Computed values

With DFT (PBEsol), we obtain for the band of the antisymmetric N-H stretch of weakly hydrogen-bonded NH2 bonded to Si (one mode per cell) at the reacting site before the step N-H* + SiMe3(NMe2) → N-SiMe3* + HNMe2 on α-cristobalite SiO2(101) with 4.9 NH2 per nm² (1.6 nm² cell) (remark: not checked against measurements; one of several forms of this termination; rough, from few k-points) an infrared intensity (per cell, summed over both in-plane directions) of 41 km/mol.
With DFT (PBEsol), we obtain for the band of the scissor of GeH2 bonded to two Si (2 modes per cell) at the reacting site before the step H* + H* → H2(g) (with one atom from each of two neighbouring top atoms that aren't dimerised (GeH-H and GeH-H); each site atom also has an outer H) on Si(001)-(2×1):H surface (2.4 nm² cell) (remark: not checked against measurements) an infrared intensity (per cell, field normal to the surface) of 14 km/mol.